Calculated properties

Task: estimate the rev-vdW-DF2 result for the reaction of Rh(CH2CHCH2)* with H* forming Rh* and CH3CHCH2* on Rh(211).
Answer: breaking Rh-C bond distance at the TS 3.08 Å, dTS(C-H), forming bond 1.40 Å, rigid-slab imaginary frequency at the first-order saddle point, given as a positive number 557 cm-1, Bader charge on the adsorbate in the transition state (net) -0.07 e and ZPE correction to Ea,fwd 0.01 eV